TlF in Cmcm was studied in r2SCAN+rVV10, where its static dielectric constant κ equals 22.3.
In₂IBr in Fm3̄m was studied in r2SCAN+rVV10, where its average volume per atom equals 33.2 Å³/atom.
Within PET-OMAD, anharmonic (SCPH) (on a structure that the potential relaxed and DFT didn't), RbSn3SbTe5 in Cm (temperature: 300) is found to have a static ω_min in the supercell (SCPH, ML potential, T = 300 K) of 12 cm-1, a lowest static phonon frequency among unit-cell-doubling modes at room temperature from SCPH using a machine-learning interatomic potential of 13 cm-1, a static ω(Γ) of the lowest optical mode, if IR-active, at room temperature (SCPH, MLIP) of 14 cm-1, an anharmonicity measure σ^A at room temperature (SCPH, MLIP) of 0.39, a F_vib(300 K, SCPH, MLIP) of -83.7 meV atom⁻¹ and a minimum T with no imaginary phonon modes (SCPH + MLIP) of 40 K.
cubic antiperovskite Ca₃SbN was studied in r²SCAN, where its magnetic moment equals 0.00 μB per atom.
Within Boltzmann equation in PET-MAD, on a structure that the potential relaxed and DFT didn't, La₂GeI₂ in R3̄m (temperature: 300) is found to have an average κ_L at room temperature (MLIP, BTE) of 3.06 W/m-K, a lattice thermal conductivity (LTC) along the highest-LTC direction, MLFF-based BTE, 300 K of 4.47 W/m-K, a lattice thermal conductivity along the least conductive direction at room temperature (BTE, machine-learned potential) of 0.24 W/m-K, a ratio of maximum to minimum directional lattice thermal conductivity at room temperature from the Boltzmann transport equation with a machine learning interatomic potential of 18.89, an average isotopically pure lattice thermal conductivity at room temperature (BTE, machine-learning potential) of 3.07 W/m-K and a mean relative phonon linewidth at room temperature (BTE, machine-learning potential) of 1.3 %.
ThBaN₂ in P6₃/mmc was studied in an independent-particle absorption spectrum (r2SCAN+rVV10, shifted to HSE06's gap), where its ε_∞ (IPA) equals 7.29, its zero-frequency birefringence at the independent-particle level equals 0.010, its index of refraction n(λ → ∞) at the independent-particle level equals 2.70, its spread of the absorption onset energy E_onset between polarisations equals 0.15 eV and its theoretical blueshift of the optical absorption onset from the electronic band gap equals 0.31 eV.
Within r²SCAN, Zn₂MgP₂ in Pmn2₁ is found to have a theoretical minimum vertical gap between the valence and conduction bands of 1.45 eV.
Within r2SCAN+rVV10, SnSr₃Te₄ in Pm3̄m is found to have a magnetic moment of 0.00 μB per atom.
Within r²SCAN, SrCsI₃ in Pnma is found to have an E_form of -1.91 eV per atom.
Within r²SCAN, Zr₂LiPTe₂ in R3̄m is found to have a ρ_calc of 5.83 g/cm³, an energy relative to the most stable decomposition products of -55 meV atom⁻¹, a cohesive energy of 4.81 eV per atom and a D(E_F) of 0.28 per eV per atom.
Bi₂AuLa in P4/nmm (element: Au) was studied in r2SCAN, with a core hole, where its average Au 4f7/2 binding energy (core-hole method) equals 84.34 eV and its largest Au 4f7/2 core-level shift between any two sites equals 0.00 eV.
NbO₅P in P4/n was studied in G0W0 from r2SCAN (with r2SCAN's spin-orbit coupling added), where its smallest direct bandgap in single-shot GW (G₀W₀) with spin–orbit effects equals 5.96 eV and its theoretical direct QP gap minus fundamental QP gap (G_0W_0, SOC included) equals 0.26 eV.
Within the Bethe-Salpeter equation (on r2SCAN's bands), HgCs₂O₂ in I4/mmm is found to have a lowest singlet exciton binding energy from the Bethe–Salpeter equation of 1.333 eV and a ΔE_ST of 408.0 meV.
TiBeRb₂O₄ in F4̄3m was studied in HSE, where its theoretical minimum vertical gap between the valence and conduction bands equals 5.34 eV.
WHgBa₂O₆ in I4/m was studied in a calculation of effective masses (r2SCAN on HSE06's structure, without spin-orbit coupling), where its smallest principal effective mass of holes equals 0.62 m0, its highest hole effective mass in any crystal direction equals 3.33 m0, its energy separation to the next band at the valence band maximum equals 0.08 eV, its closest approach in energy of the next band to the lowest conduction band in the vicinity of the CBM equals 0.93 eV and its minimum VB1–VB2 splitting over states near the VBM equals 0.02 eV.
Within r2SCAN+D4, averaged at 300 K, AuAgI₂Cl₂ in C2/c is found to have an average effective mass of holes of 2.50 m0.